Computed values

With LAK on r²SCAN geometries, we obtain for an O atom (bonded to 1 In, 1 Ga and 2 Zn; 3.53 Å from the defect) at interstitial H (charge -1; as H on metal; nearest metals Ga at 1.6 Å, Zn at 2.9 Å, Ga at 3.2 Å, In at 3.2 Å and Ga at 3.3 Å) in a-InGaZnO4 (remark: such values missed their lab check; a learned potential made the glass; usually not the lowest form at this charge) a ¹⁷O quadrupole coupling constant (C_Q) of -3.31 MHz.